Computed values

We ran HSE06 on a C dangling bond (backed by three C, a C on a Si site of the top layer) with P in place of the C near the interface of SiO2 on the polar faces of 4H-SiC (model 4) (distance from interface 1 1.1 Å, within 4H-SiC, (0001) Si-face in contact with SiO2) (remark: one site in one model) and found that its total spin moment in charge state +2 is 0.00 μB, its nearest-neighbor distance of the P atom, to C, charge state +2 is 1.726 Å and its Q(P) from IAO analysis, charge state +2 is 1.36 e.
When near-interfacial V_O with a neighboring 2 O → 2 N substitution in the a-SiO2/a-InGaZnO4 stack (model 2) (2.3 Å from interface 1 on the amorphous InGaZnO4 side) is calculated with HSE06 (remark: one site in one model; the defect moves or rebonds away from this site), the total spin moment in charge state 0 is 0.00 μB.